{"compound": "YCoSi", "space_group": "P63/mmc", "system": "(10-13) surface", "method": "r²SCAN", "E_vac − E_F [eV]": 3.60}
{"compound": "cubic PrCd₃", "space_group": "Fm3̄m, no. 225", "system": "(110) surface", "method": "r²SCAN", "E_vac − E_F [eV]": 3.88}
{"compound": "monoclinic MoCr₂Al₈", "space_group": "C2/m, no. 12", "system": "(113) surface", "method": "r²SCAN", "E_vac − E_F [eV]": 4.36}
{"compound": "Cr3Co2SiC", "space_group": "Fd-3m", "system": "(100) surface", "method": "PBEsol", "E_vac − E_F [eV]": 4.21}
{"compound": "Mn2FeGa", "space_group": "P4/mmm", "system": "(101) surface", "method": "r²SCAN", "E_vac − E_F [eV]": 4.15}
{"compound": "tetragonal Ta₂OsSi", "space_group": "P4₂/n, no. 86", "system": "(100) surface", "method": "r²SCAN", "E_vac − E_F [eV]": 4.65}
{"compound": "SnGe", "space_group": "Pnnm", "system": "(120) surface", "method": "r²SCAN", "E_vac − E_F [eV]": 4.56}
{"compound": "orthorhombic chromium monoboride", "system": "(010) surface", "method": "r²SCAN", "E_vac − E_F [eV]": 4.34, "expt.": "CrB (Cmcm): work function 3.03 eV (298 K)"}